Simulation summary

compound & space group & method & result \\
\hline
Au$_2$CuPd$_2$ & C2/m & r2SCAN meta-GGA & average Bader volume of Pd 15.4 Å³; average Bader volume of Cu 11.3 Å³; average Bader volume of Au 17.3 Å³ \\
In$_2$Te$_4$Zn & I-4 & r2SCAN+rVV10 shifted to the HSE06 gap & long-wavelength refractive index 2.94; optical permittivity ε$_{opt}$ 8.62; 589 nm refractive index 3.48; Δn(λ → ∞) 0.056; birefringence (λ = 589 nm) 0.067; photon energy at which the direct absorption coefficient reaches 1 μm⁻¹ 1.79 eV \\
CoF$_6$NiSn & P312 & r2SCAN+U & Co quadrupolar coupling magnitude 98.0 MHz; highest-frequency Co NQR line 21.0 MHz; V$_{zz}$ at the Sn nucleus -2.34 ×10²¹ V/m²; Sn-site field-gradient asymmetry parameter 0.00; V$_{zz}$ at the F nucleus -6.89 ×10²¹ V/m²; F-site field-gradient asymmetry parameter 0.21 \\
B$_2$BaO$_4$ & Imma & r2SCAN meta-GGA & electron effective mass 1.40 m_0 \\